Calculated properties

- monoclinic sodium hexafluoroscandate: PBEsol smallest first-neighbour distance of scandium 2.007 Å, largest Sc–ligand distance in the first coordination shell 2.023 Å
- ScAl2N3 in Cm: PBE smallest first-neighbour distance of scandium 2.025 Å, largest Sc–ligand distance in the first coordination shell 2.142 Å
- monoclinic ScSbSeTe2 in P2_1/m, no. 11: r2SCAN+D3(BJ) smallest first-neighbour distance of scandium 2.657 Å, largest Sc–ligand distance in the first coordination shell 3.056 Å
- monoclinic Sc2In3AlN6 in Cm, no. 8: PBE smallest first-neighbour distance of scandium 2.219 Å, largest Sc–ligand distance in the first coordination shell 2.312 Å